compound; space group; case; method; remark; result
missing O atom near the interface of amorphous Al2O3 with amorphous InGaZnO4; -; d_int = 5.1 Å (in a-Al2O3, from interface #1); r²SCAN; "one site in one model; one charge is only metastable; the same calculation in HSE06 missed its lab check"; transition level above valence band of amorphous InGaZnO4 (+1/0) 2.50 eV
InGaZnO4; P2/m; Li on Zn's site next to Si on Ga's site, with its cations ordered, in its lowest form at each charge; DD-r2SCAN; not checked against measurements; "lowest principal value of the elastic dipole (positive if it expands the crystal) (charge 0) -9.7 eV; middle principal value of the elastic dipole (positive if it expands the crystal) (charge 0) -5.9 eV; highest principal value of the elastic dipole (positive if it expands the crystal) (charge 0) -3.1 eV"